DFT results

PBEsol gives the In_Sn defect in NiAs-type PtSn (1-in-16 replacement) a D(E) averaged from about 0.4 eV below to about 0.4 eV above EF of 0.373 states/eV per atom.